DFT results

Q: What does PBEsol on HSE06 geometries give for the Ti-Mg pair (Ti_{Hf}–Mg_{Hf}) in HfO₂ in Pca2₁, #29 (charge -1, spin 1/2, about C1 symmetry, nucleus: Ti with 7 O at 1.78 to 2.52 Å, part of the defect, 3.53 Å from the atom with the most spin) (remark: transition-metal guests' couplings missed their lab check; this charge is never the stable one; the electron may be partly the host's own)?
A: The isotropic ⁴⁷Ti hyperfine coupling a is 0.07 MHz and the axial ⁴⁷Ti hyperfine coupling b (A∥ = a + 2b) is -0.07 MHz.

Q: What does HSE06 give for the oxygen-vacancy–fluorine complex near the interface of a-Al₂O₃-capped β-Ga₂O₃(-201) (site 6.0 Å deep in the β-Ga₂O₃ layer from interface 1) (remark: one site in one model; shallow levels aren't counted)?
A: The stable charge across the gap of β-Ga2O3 is 1 e.